When the (001) surface of monoclinic Y$_2$Nb$_2$C$_3$ in C2/m (thickness t = 10.9 Å) is calculated with HISS+SOC, the density of states within about 0.2 eV of the Fermi energy is 0.265 states/eV per atom.
When the (11$\bar{2}$0) surface of rhombohedral MoPd$_3$ in R$\bar{3}$m (thickness t = 6.9 Å) is calculated with DFT-HSE06, the density of states within about 0.2 eV of the Fermi energy is 0.683 states/eV per atom.
When the (100) surface of TlFeS2 in C2/m (5.0 Å film) is calculated with DFT-r2SCAN, the density of states within about 0.2 eV of the Fermi energy is 0.309 states/eV per atom, the degree of spin polarisation around E$_F$ is 99.07 % and the largest on-site spin moment is 2.590 μB.
We ran DFT-HSE06 on the (001) surface of tetragonal CsF$_2$ in I4/mmm (thickness t = 7.1 Å) and found that its density of states within about 0.2 eV of the Fermi energy is 1.764 states/eV per atom.
We ran r2SCAN+SOC on the (001) surface of tetragonal Pt$_8$Sn in I4/mmm (thickness t = 7.9 Å) and found that its density of states within about 0.2 eV of the Fermi energy is 0.953 states/eV per atom.
When the (101) surface of Fe2Ir3Zn in P4/mmm (7.8 Å film) is calculated with DFT-r2SCAN, the density of states within about 0.2 eV of the Fermi energy is 0.879 states/eV per atom, the degree of spin polarisation around E$_F$ is 16.43 % and the largest on-site spin moment is 3.145 μB.
We ran DFT-HSE06 on the (100) surface of orthorhombic La$_3$Ni$_2$Ge$_2$ in Immm (thickness t = 6.4 Å) and found that its density of states within about 0.2 eV of the Fermi energy is 0.546 states/eV per atom.
We ran rev-vdW-DF2 on the (100) surface of tetragonal LaIr$_2$GaGe in P4/nmm (thickness t = 8.4 Å) and found that its density of states within about 0.2 eV of the Fermi energy is 0.560 states/eV per atom.
We ran SOGGA on tetragonal La$_4$CoBi$_2$ in I4/mmm and found that its density of states within about 0.2 eV of the Fermi energy is 0.840 states/eV per atom.
We ran DFT-HSE06 on the (100) surface of tetragonal Ti$_2$Ga$_5$ in P4/mbm (thickness t = 4.5 Å) and found that its density of states within about 0.2 eV of the Fermi energy is 0.682 states/eV per atom.
We ran DFT-HSE06 on the (100) surface of tetragonal Sc$_3$Pd$_2$ in P4/mbm (thickness t = 3.6 Å) and found that its density of states within about 0.2 eV of the Fermi energy is 0.519 states/eV per atom.
When the (10-10) surface of K2AgNiBr6 in R-3 (6.3 Å film) is calculated with mBEEF, the density of states within about 0.2 eV of the Fermi energy is 0.321 states/eV per atom, the degree of spin polarisation around E$_F$ is 30.14 % and the largest on-site spin moment is 1.555 μB.
When the (010) surface of orthorhombic Ca$_2$Pt$_2$Cd in Immm (thickness t = 11.6 Å) is calculated with DFT-HSE06, the density of states within about 0.2 eV of the Fermi energy is 0.264 states/eV per atom.
We ran rev-vdW-DF2 on monoclinic La$_2$WMoC$_3$ in Cm and found that its density of states within about 0.2 eV of the Fermi energy is 0.381 states/eV per atom.
When the (100) surface of CaFePN in P4/nmm (5.4 Å film) is calculated with DFT-HSE06, the density of states within about 0.2 eV of the Fermi energy is 0.130 states/eV per atom, the degree of spin polarisation around E$_F$ is 86.51 % and the largest on-site spin moment is 2.491 μB.
We ran DFT-r2SCAN on the (100) surface of tetragonal Ba$_2$ScO$_4$ in I4/mmm (thickness t = 6.2 Å) and found that its density of states within about 0.2 eV of the Fermi energy is 1.073 states/eV per atom.